First-principles data

KNa2AsO4 (I-42m, no. 121) by DFT-PBEsol (remark: doubtful) → hole mass (harmonic mean over directions) 4.274 m_e